DFT results

Crystal  Symmetry  Theory  N(E) within ~0.4 eV of EF [states/eV per atom]  Spin polarization near the Fermi level [%]  Largest local magnetic moment (spin contribution) [μ_B]
IrMn₄Pt₃Sn₄  P-43m, No. 215  optB88-vdW  0.705  -22.98  3.629
As₂NbTe₂V  C2/c, No. 15  MS-PBEl  0.431  35.68  1.751